intermetallic SrMg₂Al (space group Cmcm) was studied in r2SCAN, where its bulk elastic modulus equals 33 GPa.
FeSbSe (space group Pmn2₁) was studied in r2SCAN, where its Fermi-level DOS including spin-orbit effects equals 0.06 per eV per atom.
SbS (space group P3̄m1) was studied in HSE06, where its calculated electronic band gap equals 0.00 eV.
intermetallic YNi₂Al₁₀ (space group Cmcm) was studied in r2SCAN, where its 4d orbital population per Y atom (occupied states) equals 2.4, its normalized first moment of the occupied Y 4d projected density of states about EF equals -2.84 eV, its 3d orbital population per Ni atom (occupied states) equals 8.9, its normalized first moment of the occupied Ni 3d projected density of states about EF equals -2.89 eV, its 3p orbital population per Al atom (occupied states) equals 2.2 and its normalized first moment of the occupied Al 3p projected density of states about EF equals -4.55 eV.
Within r2SCAN, Na₂Ba₃(CN₂)₄ (space group P2₁/c) is found to have a distance to the convex hull of 0.0 meV/atom, a cohesion energy of 5.39 eV per atom and a density ρ of 3.89 g cm⁻³.
barium hexafluoroarsenate (Ba(AsF₆)₂) (space group P1̄) was studied in r2SCAN+rVV10, where its electron effective mass m* (in-plane) equals 0.90 m_0, its electron DOS effective mass equals 0.89 m_0, its conduction band effective density of states Nc at room temperature equals 2.1e+19 cm^-3, its ΔE to next CB equals 0.77 eV, its effective hole mass equals 25 m_0 and its in-plane hole mass equals 20 m_0.
intermetallic RbKZnPb (space group Amm2) was studied in r2SCAN, where its average electron effective mass equals 0.48 m_0.
Within r2SCAN, intermetallic CaScZn₂ (space group P4/mmm) is found to have a Sc–Zn nearest-neighbor distance of 2.86 angstrom and a Ca–Zn nearest-neighbor distance of 3.19 angstrom.
Within r2SCAN, Mn₂Rh₅SiB₂ (space group P4/mbm) is found to have a Rh–B nearest-neighbor distance of 2.15 angstrom, a Rh–Si nearest-neighbor distance of 2.49 angstrom and a Mn–B nearest-neighbor distance of 2.59 angstrom.
Within r2SCAN, intermetallic Ca₂Pt₅Ag₅ (space group Pmmm) is found to have an E_form of -0.38 eV per atom.
Hf6CoPt2 (space group Amm2) was studied in r2SCAN, where its 5d orbital population per Hf atom (occupied states) equals 3.0, its normalized first moment of the occupied Hf 5d projected density of states about EF equals -2.17 eV, its 3d orbital population per Co atom (occupied states) equals 7.9, its normalized first moment of the occupied Co 3d projected density of states about EF equals -2.42 eV, its 5d orbital population per Pt atom (occupied states) equals 8.8 and its normalized first moment of the occupied Pt 5d projected density of states about EF equals -4.11 eV.
Within r2SCAN, cesium sodium vanadium oxide (CsNa₂VO₄) (space group I4̄2m) is found to have a 5p orbital population per Cs atom (occupied states) of 5.9, a DOS-weighted average of E − E_VBM over occupied Cs 5p states of -6.36 eV, a 3d orbital population per V atom (occupied states) of 3.0, a DOS-weighted average of E − E_VBM over occupied V 3d states of -2.53 eV, a 2p orbital population per O atom (occupied states) of 5.0 and a DOS-weighted average of E − E_VBM over occupied O 2p states of -1.49 eV.
Tl4MgNi4O12 (space group P1) was studied in r2SCAN+U, where its 2p orbital population per O atom (occupied states) equals 5.0 and its DOS-weighted average of E − E_VBM over occupied O 2p states equals -2.73 eV.
strontium magnesium bismuth fluoride (SrMgBiF) (space group P4/nmm) was studied in r2SCAN+rVV10, where its average volume per atom equals 24.0 Å³ per atom.
C13H9FN4O4 (space group P-1) was studied in r2SCAN+rVV10, where its H–N nearest-neighbor distance equals 1.02 angstrom, its C–H nearest-neighbor distance equals 1.08 angstrom, its O–N nearest-neighbor distance equals 1.23 angstrom, its C–N nearest-neighbor distance equals 1.29 angstrom, its C–F nearest-neighbor distance equals 1.35 angstrom and its shortest C–C bond length equals 1.36 angstrom.
vanadium(IV) carbonate (V(CO₃)₂) (space group P2₁/c) was studied in r2SCAN+U, where its mean Bader charge on vanadium atoms equals 2.31 e, its mean Bader charge on carbon atoms equals 2.42 e and its mean Bader charge on oxygen atoms equals -1.19 e.